{"compound": "a-SiO2 with a surface OH coverage of 4.1 per nm²", "system": "reaction O-[C5H13O2Si]* + Ru(EtCp)2 → O-Ru(EtCp)* + [C5H13O2Si]EtCp (Ru(EtCp)2 = bis(ethylcyclopentadienyl)ruthenium) at a full inhibitor layer of trimethoxy(propyl)silane (bound by Si(nPr)(OMe)3 + H* → SiC5H13O2* + CH4O; 2.8 per nm²), less one molecule per cell,, 1.45 nm² periodic slab, gas held at 10 Pa", "method": "transition-state theory on HSE06-D3(BJ)//r²SCAN+rVV10", "remark": "not checked against measurements; from a constrained structure, not a true saddle; one patch of a glass that a learned potential made; the slab has a lower form; with estimated vibrations", "log10 k_fwd (k_fwd in s⁻¹, adsorbed reactant) at 250 °C": -41.3}